First-principles data

With r2SCAN meta-GGA, we obtain for titanium niobium oxide (TiNb2O7) (space group Cm, monoclinic) (remark: signs depend on the cell's orientation) a frequency-doubling coefficient d11 of -7.30 pm/V, a frequency-doubling coefficient d13 of -0.59 pm/V, a frequency-doubling coefficient d32 of -0.50 pm/V, a frequency-doubling coefficient d12 of 0.33 pm/V, a frequency-doubling coefficient d33 of -0.20 pm/V and a frequency-doubling coefficient d31 of -0.10 pm/V.